Computed values

Task: estimate the DFT (r2SCAN) result for CsZr6C4Sb3 (space group R-3m) (remark: the magnetic order is undecided).
Answer: largest atomic moment 0.08 μB, magnetisation 0.04 T and size of the spin polarisation at Fermi level 21 %